Simulation summary

According to ωB97M-V with measured sublimation enthalpies and rev-vdW-DF2's formation energy of the solid, the reaction 1/2 [ScBr3]2(g) + 7/2 Si2Cl6(g) → ScSi(s) + 3 SiBrCl3(g) + 3 SiCl4(g) (remark: this method missed its lab check) has a change in enthalpy on reaction, ΔH, at 298 K of 0.52 eV.
At the PBEsol (partly with r2SCAN force constants) + T-matrix and Boltzmann transport level, a zinc substitutional on silicon in 4H-SiC (4H phase, 1×10²⁰ cm⁻³ defects on Si h sites, charge state -1, 1 unpaired spin each, without free-carrier scattering, orientationally averaged) (remark: the same calculation in r2SCAN missed its lab check on dopants that give free carriers; the defect's scattering is probably a little low; leaves out scattering by the defect's spin or reorientation; rough, as its electronic state depends on the k-points; sensitive to a small gap between the defect's levels) shows a suppression of the phonon thermal conductivity at room temperature of 61 % and an additional thermal resistivity at room temperature of 3.6 m K/kW.
At the RPBE level, the Ta-doped Σ27(115)[1-10] STGB in fcc Cu (1 solute atom per 1.00 nm²) (remark: only its sign in r2SCAN was checked against measurements) shows a change in ideal work of separation per segregant atom, Rice-Wang thermodynamic model, segregant at its most favourable site on either fracture surface (negative if embrittling) of 0.18 eV.
According to LDA, antipolar orthorhombic (Pbca) HfO2 with La on 3.12% of the cation sites and V on 3.12% of the cation sites (stress-free, one quasi-random Hf30LaVO64 cell) (remark: not checked against measurements) has a ΔE vs. Pca2_1 of -19.3 meV per formula unit.
According to LAK on r2SCAN geometries, an O atom (bonded to 2 Ga and 1 Zn; 3.69 Å from the defect) at an O vacancy holding one H (charge -1; as H on metal; the missing O was bonded to 1 In, 2 Ga and 1 Zn; nearest metals Ga at 1.6 Å, Ga at 1.8 Å, Zn at 2.5 Å, In at 2.8 Å and Ga at 3.3 Å) in In-Ga-Zn oxide (amorphous, 2:3:1 metal atomic ratio) (remark: such values missed their lab check; a learned potential made the glass; metals trap two of the electrons, and in HSE06 such forms are almost never as stable as charge +1; the sign means little, as η is near 1) has a nuclear quadrupole coupling constant C_Q of ¹⁷O of -4.85 MHz.
According to r2SCAN-D4/SMD//B3LYP-D4, Si–N bond cleavage by aqueous HF2⁻ in the silicon nitride cluster model Si(OH)3-NHSiH3 (no added explicit waters, c(etchant) = 1 mol dm⁻³, via an associative pathway) (remark: this method missed its lab check; with so few waters the separated reactants lie too high, so the etchant seems too reactive) has a Gibbs free energy change from the separated reactants to the product complex at 25 °C of -50.9 kJ/mol.
According to PBEsol, the band of the antisymmetric deformation of CH3 bonded to Si (6 modes per cell) at the reacting site before the step O-SiMe3* + MgCp2 → O-Mg(C5H5)* + Si(C5H5)Me3 (earlier: SiMe3(NMe2) binds at O-H and loses NMe2 as HNMe2) on α-cristobalite SiO2(101) with 4.9 single silanols per nm² (1.6 nm² cell) (remark: such values missed their lab check in r2SCAN+rVV10) has an intensity-weighted mean harmonic frequency of 1388 1/cm.
At the r2SCAN+rVV10 level, t-HfO2:Y (P42/nmc) with 6.25% Y on the cation sublattice and 1.56% charge-compensating V_O on the O sublattice (in-plane cell vectors of the polar phase's (001) plane scaled by +1% biaxial strain, own orientation of lowest energy, one special quasi-random Hf30Y2O63 cell) (remark: the tetragonal cell is distorted, and is tetragonal only on average) shows an average bond length of O of 2.127 Å.
At the HISS level, an O vacancy with added H near the interface of Hf0.5Zr0.5O2/SiO2 on Si(001) (0.1 Å into the amorphous Hf0.5Zr0.5O2 from interface 2, the first interface of SiO2 with Hf0.5Zr0.5O2) (remark: one site in one model; one charge is only metastable; the passivant doesn't stay bonded at the defect; includes a wider rearrangement of the stack; its depth differs with its charge; the same calculation in HSE06 missed its lab check) shows an energy of the +1/0 charge transition level above the valence-band maximum of silicon of 2.12 eV and an energy of the +1/-1 charge transition level above the valence-band maximum of silicon of 1.76 eV.
At the HSE06 on r2SCAN geometries level, an O atom (bonded to 4 In; 2.91 Å from the defect) at an O vacancy holding one H (charge -1; as H on metal; the missing O was bonded to 4 In; nearest metals In at 2.1 Å, In at 2.2 Å, In at 2.3 Å, In at 2.4 Å and Ga at 2.7 Å) in amorphous InGaO_x (In/Ga = 2/1) (remark: such values missed their lab check; a learned potential made the glass; it may ionize in a larger cell; metals trap two of the electrons, and in HSE06 such forms are almost never as stable as charge +1) shows a nuclear quadrupole coupling constant C_Q of ¹⁷O of 3.61 MHz.
At the r2SCAN level, an O atom (bonded to 3 In and 1 Ga; 3.85 Å from the defect) at an O vacancy holding one H (charge -1; as H on metal; the missing O was bonded to 1 In, 1 Ga and 1 Zn; nearest metals Zn at 1.7 Å, In at 2.0 Å, Ga at 2.6 Å, Ga at 3.4 Å and Ga at 3.6 Å) in amorphous InGaZnO4 generated with a cooling rate of 3 K/ps (remark: not checked against measurements; a learned potential made the glass; metals trap two of the electrons, and in HSE06 such forms are almost never as stable as charge +1; without the cell's charged background, about 0.2 eV higher per unit of positive charge; with the core hole its sign may differ) shows an O 1s binding energy shift without final-state effects, relative to the O average in the defect-free film of 0.02 eV and an initial-state chemical shift of the O 1s XPS binding energy from the same atom's defect-free value of -0.02 eV.
According to RPBE//rev-vdW-DF2, the reaction HCOOH* → CHOH* + O* on Mo(110) precovered with 2.3 acac per nm² (1.75 nm² cell, acac: acetylacetonate) (remark: not checked against measurements; the layer has a lower arrangement that the search missed) has a reaction energy with each species adsorbed separately of -1.49 eV.